First-principles data

Q³ α-cristobalite SiO2(101) surface (4.9 SiOH nm⁻²), band of the rock of CH2 bonded to two C (the lower in wavenumber of 2 such; one mode per cell) at the reacting site after the step Ru(chd)(CO)3 → Ru(chd)(CO)2* + CO (chd = 1,3-cyclohexadiene), 1.6 nm² cell / rev-vdW-DF2 (remark: such values missed their lab check in r2SCAN+rVV10; the product may have lower forms) / wave number (harmonic) 789 cm^-1
GaN(0001) covered by 3/4 ML NH2 + 1/4 ML NH3 at Ga atop sites, band of the torsion of NH2 bonded to Ga (mixed with the Ga-N stretch of NH2 bonded to Ga; the 2nd highest in wavenumber of 4 such; one mode per cell), 1.0 nm² cell / PBEsol (remark: the slab has an unscreened polarization field) / wave number (harmonic) 512 cm^-1
Ge, H_i–Al_Ge, at the measured lattice, charge 0, Cs symmetry, local vibrational mode: the 4th highest of 5, mainly a stretch of Ge-Al / r2SCAN (remark: the cell may be too small) / wave number within the harmonic approximation 397 cm^-1
bare InP(110) surface with no adsorbates, band of the symmetric Mo-O stretch of O bonded to In and Mo (one mode per cell) at the reacting site after the step MoO2Cl2 → MoO2Cl* + Cl*, 1.5 nm² cell / PBEsol (remark: the product may have lower forms) / wave number (harmonic) 895 cm^-1
AlN, Si_Al–Hf_Al, charge 0, C1 symmetry, local vibrational mode: the only one, mostly of atoms other than the defect's Si, in a phonon gap / HSE06 at r2SCAN's lattice (remark: its lab check passed, but had no case like this) / wave number within the harmonic approximation 599 cm^-1
H–Si(100)(2×1) with one Si–H bond per dimer atom, band of the symmetric B-H stretch of BH2 bonded to B (one mode per cell) at the reacting site after the step Si-H* + B2H6 → Si-B2H5* + H2, 1.2 nm² cell / r2SCAN+rVV10 (remark: the product may have lower forms) / wave number (harmonic) 2578 cm^-1 / Morse-corrected vibrational frequency 2478 cm^-1 / harmonic frequency of the deuterated isotopologue (D replacing H) 1866 cm^-1
AlAs, V_As–Be_Al, charge 0, C3v symmetry, local vibrational mode: the highest of 2, 2-fold degenerate / PBEsol at r2SCAN's lattice / vibrational wavenumber in the harmonic approximation using a cell with 64 sites and a single k point 569 cm^-1
hydroxylated monoclinic HfO2(-111), with 2.3 terminal OH and 2.3 bridging OH per nm², band of the O-H stretch of hydrogen-bonded OH bonded to two Hf (the lower in wavenumber of 2 such; one mode per cell) at the reacting site after the step O-H* + Si2Cl6 → O-Si(SiCl3)Cl2* + HCl (SiCl3 = trichlorosilyl), 1.3 nm² cell / r2SCAN+rVV10 (remark: such values missed their lab check in r2SCAN+rVV10; the product may have lower forms) / wave number (harmonic) 3249 cm^-1 / harmonic frequency of the deuterated isotopologue (D replacing H) 2368 cm^-1
pristine Ru(0001), band of the antisymmetric C-H stretch of CH3 bonded to N (2 modes per cell) at the reacting site after the step SiMe3* → SiMe2* + Me* (earlier: SiMe3(NMe2) dissociates at its bond to NMe2), 1.0 nm² cell / r2SCAN+rVV10 (remark: such values missed their lab check in r2SCAN+rVV10; the product may have lower forms) / intensity-weighted average harmonic wavenumber 3022 cm^-1 / Morse-corrected vibrational frequency 2882 cm^-1 / harmonic frequency of the deuterated isotopologue (D replacing H) 2239 cm^-1
4H-SiC, B_Si–B_C, 4H polytype, charge 0, Cs symmetry, local vibrational mode: the highest of 2, mostly of atoms other than the defect's B and B, in a phonon gap / PBEsol at r2SCAN's lattice (remark: its lab check passed, but had no case like this) / wave number within the harmonic approximation 678 cm^-1
β-Si3N4(10-10) with 4.5 NH2/nm² and 4.5 NH/nm², gain peak (mostly the C-H stretch of CH3 bonded to N) in the infrared difference spectrum (after less before, reacting groups only, field normal to the surface, 20 cm-1 line width) of the step N-H* + Hf(NMe2)4 → N-Hf(NMe2)3* + HNMe2, 1.3 nm² cell / r2SCAN+rVV10 (remark: such values missed their lab check in r2SCAN+rVV10; the product may have lower forms) / wave number (harmonic) 3066 cm^-1
cubic BAs, H_i–As_B, charge -1, C3v symmetry, local vibrational mode: the 2nd highest of 2, a bend or wag of H across its bond to As, 2-fold degenerate / RPBE at r2SCAN's lattice / vibrational wavenumber in the harmonic approximation using a cell with 64 sites and a single k point 935 cm^-1
hafnon (HfSiO4), Y_Hf–B_Si, charge 0, Cs symmetry, local vibrational mode: the highest of 3 / HSE06 at r2SCAN's lattice (remark: its lab check passed, but had no case like this) / wave number within the harmonic approximation 1233 cm^-1
Ir(111)-(2×2)-O (fcc hollow, 1/4 ML), band of the bend of CH bonded to two C and Ru (the 5th highest in wavenumber of 6 such; 7 modes per cell) at the reacting site after the step Ru(EtCp)2 → C14H17Ru* + H* (Ru(EtCp)2 dissociates at a C-H bond of an ethyl's CH3), 1.0 nm² cell / r2SCAN+rVV10 (remark: such values missed their lab check in r2SCAN+rVV10; the product may have lower forms) / intensity-weighted average harmonic wavenumber 863 cm^-1 / harmonic frequency of the deuterated isotopologue (D replacing H) 673 cm^-1
OH/H-terminated GaAs(110) (one OH on each surface Ga, one H on each surface As), band of the bend of OH bonded to Ga (the higher in wavenumber of 2 such; one mode per cell) at the reacting site after the step O-H* + SiMe3(NMe2) → O-SiMe3* + HNMe2, 1.4 nm² cell / PBEsol (remark: the product may have lower forms) / wave number (harmonic) 981 cm^-1
hydroxylated wurtzite ZnO(0001) (5.6 bridging OH/nm²), band of the Hf-O stretch of O bonded to Hf and Zn (one mode per cell) at the reacting site after the step O-H* + HfCl4 → O-HfCl3* + HCl, 1.1 nm² cell / r2SCAN+rVV10 (remark: such values missed their lab check in r2SCAN+rVV10; the slab has an unscreened polarization field; the product may have lower forms) / wave number (harmonic) 809 cm^-1 / harmonic frequency of the deuterated isotopologue (D replacing H) 805 cm^-1
2H-WSe2, H_i–Re_W, 2H polytype, at the measured lattice, charge 0, C2v symmetry, local vibrational mode: the 2nd highest of 3 / r2SCAN / wave number within the harmonic approximation 1300 cm^-1 / harmonic vibrational frequency of the deuterated defect (H → D) 922 cm^-1
2H-MoS2, H_i–V_S, 2H polytype, at the measured lattice, charge -1, C3v symmetry, local vibrational mode: the highest of 2 / r2SCAN / wave number within the harmonic approximation 1119 cm^-1 / harmonic vibrational frequency of the deuterated defect (H → D) 794 cm^-1
pristine Mo(110), loss peak (mostly the rock of CH3 bonded to N) in the infrared difference spectrum (after less before, reacting groups only, field normal to the surface, 20 cm-1 line width) of the step NMe2* → MeN=CH2* + H* (earlier: NMe2 is adsorbed alone), 1.1 nm² cell / r2SCAN+rVV10 (remark: such values missed their lab check in r2SCAN+rVV10; the product may have lower forms) / wave number (harmonic) 1195 cm^-1
cubic Y2O3 (#206), Si_Y–Si_Y, charge +2, C1 symmetry, local vibrational mode: the 5th highest of 8 / r2SCAN (remark: its lab check passed, but had no case like this) / wave number within the harmonic approximation 763 cm^-1 / mode wavenumber in the harmonic approximation when both Si atoms in the defect are ³⁰Si rather than ²⁸Si 752 cm^-1 / harmonic vibrational frequency with ¹⁸O substituted for ¹⁶O at an O site 1.69 Å from the defect Si atom 748 cm^-1
pristine Al(111), band of the umbrella of CH3 bonded to Si (2 modes per cell) at the reacting site after the step SiMe3* → SiMe2* + Me* (earlier: SiMe3(NMe2) dissociates at its bond to NMe2), 1.1 nm² cell / rev-vdW-DF2 (remark: such values missed their lab check in r2SCAN+rVV10; the product may have lower forms) / intensity-weighted average harmonic wavenumber 1208 cm^-1
monoclinic ZrO2, Ca_Zr–C_O, charge -1, at a 3-fold site of O, C1 symmetry, local vibrational mode: the only one, mainly a stretch of O-C / PBEsol at r2SCAN's lattice (remark: its lab check passed, but had no case like this) / wave number within the harmonic approximation 957 cm^-1
fluorite CaF2, O_F–O_F, charge +2, Cs but nearly C2v symmetry, local vibrational mode: the only one, mainly a stretch of O-O / r2SCAN / wave number within the harmonic approximation 1519 cm^-1 / harmonic frequency with ¹⁸O replacing ¹⁶O at both O sites of the defect 1432 cm^-1